DFT results

Cu in Fm-3m, solute Sb on the (100) surface, unreconstructed, with the step along [011], on the vicinal (9 -1 1) surface with terraces 11.4 Å wide, one Sb per 7.6 Å of step / r2SCAN+rVV10 on rescaled PBEsol geometries (remark: this method missed its lab check) / step-edge binding energy E<sub>b</sub> (most favourable terrace site to most favourable step site, positive for attraction to the step) 0.24 eV / change in step energy per unit length on moving Sb from the terrace to the step -31 meV/Å / base-10 logarithm of the occupation of the most favourable step site relative to the most favourable terrace site (dilute Boltzmann approximation, 25 °C) 4.0 / base-10 logarithm of the occupation of the most favourable step site relative to the most favourable terrace site (dilute Boltzmann approximation, 200 °C) 2.5 / base-10 logarithm of the occupation of the most favourable step site relative to the most favourable terrace site (dilute Boltzmann approximation, 400 °C) 1.8